monoclinic Sr$_3$RhZn$_3$ [C2/m, monoclinic] by r²SCAN -> net magnetic moment μ 0.00 Bohr magnetons per atom
cubic Y$_3$MgO [Pm-3m, cubic] by r²SCAN+rVV10 -> net magnetic moment μ 0.00 Bohr magnetons per atom
tetragonal Y$_2$Ge$_2$O$_7$ by HSE06 -> net magnetic moment μ 0.00 Bohr magnetons per atom
tetragonal YRh$_2$Si$_2$ [I4/mmm, tetragonal] by r²SCAN -> net magnetic moment μ 0.00 Bohr magnetons per atom
rhombohedral Mg$_3$(AsO$_4$)$_2$ [R-3m, rhombohedral] by r²SCAN -> net magnetic moment μ 0.00 Bohr magnetons per atom
Rb2Se2S [Cmc21] by r²SCAN+rVV10 -> net magnetic moment μ 0.00 Bohr magnetons per atom
tetragonal Ta$_3$W$_2$ [I4/mmm, tetragonal] by r²SCAN -> net magnetic moment μ 0.00 Bohr magnetons per atom
cubic Tl$_6$MgCl$_8$ [Fm-3m, cubic] by HSEsol -> net magnetic moment μ 0.00 Bohr magnetons per atom
trigonal GaTi$_2$F$_9$ [P-3m1, trigonal] by r²SCAN (remark: the magnetic order is undecided) -> net magnetic moment μ 0.17 Bohr magnetons per atom
orthorhombic potassium gold telluride (K3AuTe) [No. 63] by r²SCAN -> net magnetic moment μ 0.00 Bohr magnetons per atom
rhombohedral AgAu [R-3m, rhombohedral] by r²SCAN+rVV10 -> net magnetic moment μ 0.00 Bohr magnetons per atom
monoclinic ZnNi$_2$O$_3$(O$_2$) [C2/m, monoclinic] by r²SCAN (remark: the magnetic order is undecided) -> net magnetic moment μ 0.25 Bohr magnetons per atom